1. indium(III) arsenide [F-43m, no. 216], interstitial sodium at a (110) antiphase domain boundary, after in-plane rigid-body translation from the ideal configuration, in the +1 charge state: DFT-r2SCAN net atomic charge of Na from Bader analysis, lowest-energy site in the fault 0.81 e, shortest interatomic distance from Na at its lowest-energy position in the fault 2.839 Å, sodium Bader net charge away from the fault (bulk-like site) 0.80 e, Na nearest-neighbour distance far from the fault plane 2.707 Å
2. interstitial C at the hcp Ru (12 -10 -2 3)/(-4 -6 10 13) asymmetric 53° boundary, 123 sites prescreened with a machine-learned potential, this one at rank 104 from the most stable, 0.77 solute atoms per square nanometre: r²SCAN + Landauer transport (remark: this method missed its lab check on pure metals' clean boundaries) excess specific resistance relative to the clean boundary -0.017 fΩ m², ASR (area-specific resistance) 0.770 fΩ m², R̄ (incident from the (12 -10 -2 3) grain) 51.3 %, R̄ (incident from the (-4 -6 10 13) grain) 58.6 %, G/A (Landauer) 0.7139 ×10¹⁵ S/m²
3. a-Al2O3 with a surface OH coverage of 7.2 per nm², reaction O-H* + Mo(NtBu)2(NMe2)2 → O-Mo(NtBu)2(NMe2)* + HNMe2 (Mo(NtBu)2(NMe2)2 = bis(tert-butylimido)bis(dimethylamido)molybdenum) at a full inhibitor layer of acetylacetone (enol) (bound by Hacac + OH* → C5H7O2* + H2O; 3.6 per nm²), less one molecule per cell,, A = 1.11 nm² per cell: ωB97M-V//r²SCAN+rVV10 (remark: not checked against measurements; a lower path may exist; crowded by its periodic images; one patch of a glass that a learned potential made; the slab has a lower form) activation barrier relative to the adsorbed state 2.02 eV
4. 3C-SiC (F-43m) with B on 3.12% of the C sites (1.5×10²¹ cm⁻³), periodic array of neutral dopants, at the undoped r2SCAN lattice, no spin-orbit coupling: TASK on r²SCAN geometries (remark: not checked against measurements; its carriers are neither clearly free nor bound; the valence band edge is ill-defined) calculated average minority-spin in-gap impurity band energy relative to the VBM 0.18 eV, calculated onset of the impurity band in the gap (minority spin, VBM set to zero) -0.07 eV, calculated top of the minority-spin in-gap impurity band relative to the VBM 0.37 eV, percentage occupancy of the spin-down (minority) impurity band in the gap 58 %, degree of localisation on B of the minority-spin impurity band in the gap 18 %, contribution of the atoms neighboring B to the minority-spin in-gap impurity band 18 %
5. gas-phase reaction Si(NH2)(NMe2)3 → Si(NH2)(NMe2)2 + NMe2: r²SCAN-D4//PBE0-D3(BJ) (remark: not checked against measurements) bond dissociation enthalpy (BDE) at 298 K 373.9 kJ mol⁻¹
6. an adlayer of (CH3)3CN on Si-terminated TaSi2(10-12), 2.04 nm² cell: rev-vdW-DF2 work function for an areal density of 3.9 adsorbates per nm² 3.40 eV, Δq_Bader per adsorbate (mean, negative for electron gain) at 3.9 nm⁻² -1.33 e
7. gas-phase elimination of atomic oxygen from BiOCl⁺ yielding BiCl⁺: ωB97M-V//ωB97X-D3(BJ) (remark: not checked against measurements) dissociation energy at 0 K 1.93 eV
8. m-hafnium dioxide, Nb incorporated on the Hf sublattice complexed with an O vacancy defect, O site in a shell of 4 Hf, mean radius 2.20 Å, charge states +1 and 0 with net moments of 0 μB and 1 μB respectively: DFT-HSE06 (remark: the host also self-traps holes; such values missed their lab check) full width at half maximum of the emission band at 0 K for hole capture at charge 0 0.50 eV
9. MoF6 on clean C54-TiSi2(001), adsorbed without dissociation, 0.64/nm²: r²SCAN+rVV10 (remark: partly dissociated, with a bond stretched by over 18%; the thin slab distorts; the surface is metastable, as it has a lower form; at best metastable, as a reacted form is lower in r2SCAN+rVV10; a bond of the surface opens) Bader charge on the adsorbate (net, positive for electron loss) -2.66 e, adsorbate-induced work function change 1.05 eV
10. amorphous In-Ga-Zn oxide (In:Ga:Zn = 4:2:3), O atom (bonded to 2 In and 1 Ga; 3.10 Å from the defect) at interstitial H (charge -1; as a hydroxyl; nearest metals Zn at 2.5 Å, Zn at 2.5 Å, In at 2.6 Å, In at 2.9 Å and In at 3.0 Å): DFT-r2SCAN (remark: such values missed their lab check; a learned potential made the glass; it may ionize in a larger cell; metals trap two of the electrons, and in HSE06 such forms are almost never as stable as charge +1; the sign means little, as η is near 1) ¹⁷O QCC (C_Q) 3.96 MHz, quadrupolar asymmetry parameter η_Q 0.96
11. AlOs [Pm-3m, no. 221], Cl at an interstitial site: r²SCAN + defect scattering theory (remark: not checked against measurements; spin-orbit coupling would change it) residual resistivity per atomic percent in the dilute limit 5.25 μΩ cm per at.%
12. a-InGaZnO4 (cooling rate 3 K/ps), O atom (bonded to 1 Ga and 2 Zn; 2.76 Å from the defect) at interstitial H (charge -1; as H on metal; nearest metals Ga at 1.6 Å, In at 2.1 Å, Zn at 2.6 Å, Zn at 3.2 Å and Zn at 3.3 Å): LAK on r²SCAN geometries (remark: such values missed their lab check; a learned potential made the glass; usually not the lowest form at this charge; includes a lasting rearrangement of the glass) ¹⁷O QCC (C_Q) 4.96 MHz
13. AlMe3 adsorbed on Si0.5Ge0.5(100), with OH on each dimer's Si and H on its Ge, on alternate sides of the row, adsorbed without dissociation, 0.82/nm²: r²SCAN+rVV10 (remark: not checked against measurements; one random arrangement of the alloy; counts from the monomer, though the vapour can be largely dimers; at best metastable, as a reacted form is lower in r2SCAN+rVV10) adsorbate binding energy E_b (more negative = stronger binding) -1.42 eV
14. atomic N adsorbed on amorphous SiO2 with 4.1 Si-CH3 per nm², areal density of adsorbates: 0.69 nm⁻²: r²SCAN+rVV10 (remark: not checked against measurements; one small patch, and a learned potential made the glass; at best metastable, as a reacted form is lower in r2SCAN+rVV10; a bond of the surface opens) adsorbate binding energy E_b (more negative = stronger binding) -0.88 eV, E(adsorbate/surface) − E(surface) − ½E(N2) 3.91 eV
15. S substituting for Al at the coincidence interface of Al-terminated θ-CuAl2(001) with O-terminated α-quartz SiO2(0001), solute coverage 1 atom per 1.08 nm², 3:5 coincidence cell, 15° rotation, SiO2 strained 3.5% and -0.4%: DFT-PBEsol (remark: the same calculation in r2SCAN missed its lab check; an idealized interface, with no sites tried inside the SiO2; the partner has distorted; the fracture surfaces are metastable; the conductor would break within itself first; the bare oxygen-rich face may have a lower form) change in ideal work of separation per segregant atom, Rice-Wang thermodynamic model, segregant on the CuAl2 fracture surface (negative if embrittling) -0.15 eV
16. polar orthorhombic (Pca21) HfO2 with Sc on 6.25% of the cation sites and compensating vacancies on 1.56% of the O sites, (001) film at -3% biaxial strain, one quasi-random Hf30Sc2O63 cell, uniform polarization reversal with oxygen crossing the cation planes, through Pbcm: r²SCAN+rVV10 volume per cation site (TS) 31.82 Å3, calculated electronic band gap (at the transition state) 3.63 eV